First-principles data

| Crystal | Case | Theory | Remark | Energy to remove a neutral HfBr fragment to infinity without any relaxation [eV] |
|---|---|---|---|---|
| (-111) surface of monoclinic HfO2, originally clean, then Br-substituted (O replaced by 2 Br, 3.1 per nm²) | recoil ejection of HfBr from the surface, Hf at z_top − 2.50 Å (z_top = highest atom), HfBr kicked as one unit along the outward normal with its shared ligands, bonded to the surface via 4 Hf-O, 1 Hf-Br and 1 Br-Hf, A = 1.31 nm², T = 0 K | PBEsol on r2SCAN geometries | not checked against measurements | 19.12 |